Simulation summary

crystal & space group & case & theory & cell volume per atom [Å³ per atom] \\
\hline
Y2IrNi3 & R-3m & - & r2SCAN & 15.8 \\
Al2SnSe & I-42d & biaxial ε∥ = +1%, (110) plane & r2SCAN & 27.3 \\